DFT results

With r2SCAN, we obtain for a F–Sn defect pair (F_O–Sn_Hf) in monoclinic HfO2 a binding energy (positive if they attract) (F_O(+1) + Sn_Hf(0) → F_O–Sn_Hf(+1)) of 0.08 eV and a binding energy (positive if they attract) (F_O(+1) + Sn_Hf(-2) → F_O–Sn_Hf(-1)) of 0.86 eV.